Computed values

* amorphous gallium-zinc oxide (1:2 Ga:Zn), Zn atom (bonded to 3 O; to 4 O without the defect; 2.43 Å from the defect) at an O vacancy holding one H (charge +1; as H on metal; the missing O was bonded to 1 Ga and 3 Zn; nearest metals Ga at 1.8 Å, Zn at 1.9 Å, Zn at 2.4 Å, Zn at 3.0 Å and Zn at 3.2 Å): r²SCAN (remark: not checked against measurements; a learned potential made the glass; without the cell's charged background, about 0.2 eV higher per unit of positive charge; with the core hole its sign may differ) initial-state Zn 1s core-level binding energy shift relative to the Zn average in the defect-free film 0.47 eV, Zn 1s binding energy shift in the initial-state approximation, relative to the same atom without the defect 0.52 eV
* amorphous Si3N4 with 4.3 NH2 and 4.3 NH per nm², triethylaluminium adsorbed, 1.16 nm² cell: r2SCAN+rVV10 (remark: not checked against measurements; one patch of a glass that a learned potential made; the slab has a lower form) adsorption energy for molecular (undissociated) adsorption, negative if favorable -1.80 eV